First-principles data

## Au10SrBa (P6/mmm, hexagonal)
PET-OMat-S (machine-learned potential) results
remark: doubtful: the cell and its end members may not have kept one structure
E_mix (ref. BaAu5 and SrAu5, both P6/mmm): 1.525 meV/atom